Simulation summary

[HSE06] wurtzite GaN [P63mc], Ga on N's site, charge +2, spin 1, about C3v symmetry, nucleus: Ga with 4 N at 1.92 to 1.95 Å, 5.01 Å from the atom with the most spin, mean of 6 alike (remark: the isotropic part lacks core polarization): ⁶⁹Ga A-tensor eigenvalue of least magnitude = 11.5 MHz, intermediate-magnitude principal value of the ⁶⁹Ga hyperfine tensor = 12.0 MHz, principal value of A(⁶⁹Ga) with the greatest magnitude = 17.2 MHz
[HSE06] monoclinic Ga2O3, carbon-vacancy pair (C_O–V_O), charge +1, spin 1/2, on the O site with 3 Ga at a mean 1.91 Å and the O site with 4 Ga at a mean 2.01 Å, about Cs symmetry, nucleus: Ga with 4 O at 1.82 to 1.86 Å, 4.47 Å from the atom with the most spin, mean of 2 alike (remark: this charge is never the stable one; the isotropic part lacks core polarization): ⁶⁹Ga A-tensor eigenvalue of least magnitude = 19.6 MHz, intermediate-magnitude principal value of the ⁶⁹Ga hyperfine tensor = 19.8 MHz, principal value of A(⁶⁹Ga) with the greatest magnitude = 24.5 MHz
[HSE06] indium gallium zinc oxide InGaZnO4 [No. 10], substitutional silver on the gallium site (Ag_Ga), Ga and Zn ordered in rows, charge +1, spin 1/2, about Cs symmetry, nucleus: Ga with 5 O at 1.89 to 2.14 Å, 2.14 Å from the atom with the most spin (remark: the isotropic part lacks core polarization): ⁶⁹Ga A-tensor eigenvalue of least magnitude = -45.1 MHz, intermediate-magnitude principal value of the ⁶⁹Ga hyperfine tensor = -45.8 MHz, principal value of A(⁶⁹Ga) with the greatest magnitude = -46.6 MHz
[HSE06] zinc-blende GaAs [F-43m], vacancy of As next to a vacancy of Ga, charge +1, spin 1/2, about Cs symmetry, nucleus: Ga with 4 As at 2.44 to 2.50 Å, 5.91 Å from the atom with the most spin, mean of 2 alike (remark: sensitive to the k-mesh; the isotropic part lacks core polarization): ⁶⁹Ga A-tensor eigenvalue of least magnitude = 39.2 MHz, intermediate-magnitude principal value of the ⁶⁹Ga hyperfine tensor = 39.9 MHz, principal value of A(⁶⁹Ga) with the greatest magnitude = 60.4 MHz